Simulation summary

1. the reaction RhCp(CO)* → Rh(CO)* + (Cp)* on Rh(211): optB88-vdW//rev-vdW-DF2 (remark: the same calculation in rev-vdW-DF2 missed its lab check; the saddle has no imaginary mode on a rigid slab) activation barrier from the adsorbed reactant 0.38 eV
2. single Re atom on S-deficient freestanding monolayer 1H-MoS2, two neighbouring S atoms removed from the top surface: RPBE on r²SCAN+rVV10 geometries (remark: the same calculation in r2SCAN+rVV10 missed its lab check) energy relative to an adatom on the pristine sheet (at the transition state for passing through) -0.04 eV
3. gas-phase ion-pair formation e⁻ + Me2C=CH2 → CH3C(CH2)2⁺ + H⁻ + e⁻, parent molecule: isobutene: ωB97M-V//ωB97X-D3(BJ) (remark: not checked against measurements) thermochemical threshold energy at 0 K 10.79 eV
4. hydroxylated α-Al2O3(0001) surface with 15.3 bridging OH groups per nm², band of the bend of OH bonded to two Al (the highest in wavenumber of 3 such; one mode per cell) at the reacting site before the step O-H* + SiCl4 → O-SiCl3* + HCl, cell area 1.4 nm²: rev-vdW-DF2 (remark: such values missed their lab check in r2SCAN+rVV10) harmonic wavenumber 914 cm-1